formula	space group	case	functional	share of the heat-carrying phonons' scattering that is by four-phonon collisions at 300 K by the Boltzmann equation in r2SCAN [%]	free path beyond which half of the heat is carried at 300 K by the Boltzmann equation in r2SCAN [nm]
BiMoO4	P2_1/c, monoclinic	temperature: 300	r2SCAN	7.7	14.8